Q: What does G0W0@ωB97X-D3(BJ)//ωB97X-D3(BJ) give for gaseous SnClI (name: chloroiodotin) (remark: not checked against measurements)?
A: The binding energy of occupied level 8, counted from the highest, with levels of like energy grouped is 24.5 eV.

Q: What does G0W0@ωB97X-D3(BJ)//ωB97X-D3(BJ) give for gaseous Mg(iPr)Cl (name: chloro(isopropyl)magnesium) (remark: not checked against measurements)?
A: The binding energy of occupied level 8, counted from the highest, with levels of like energy grouped is 15.0 eV, the binding energy of occupied level 9, counted from the highest, with levels of like energy grouped is 15.4 eV, the binding energy of occupied level 10, counted from the highest, with levels of like energy grouped is 18.8 eV, the binding energy of occupied level 11, counted from the highest, with levels of like energy grouped is 22.3 eV, the binding energy of occupied level 12, counted from the highest, with levels of like energy grouped is 23.8 eV and the binding energy of occupied level 13, counted from the highest, with levels of like energy grouped is 24.4 eV.